Calculated properties

SnSi2C3 in I-4m2, neutral Sn-on-Si antisite, 30-atom cell; GGA-PBEsol; mean radial displacement of the defect's first coordination shell (positive outward) 0.211 Å; maximum atomic displacement in the host lattice 0.228 Å
ilmenite-type lithium tantalate in R-3; vdW-DF2; bulk elastic modulus 82 GPa; vs measured: LiTaO3 (trigonal, R3c): bulk modulus 126.36 GPa (298 K, Hill average of measured adiabatic single-crystal elastic constants)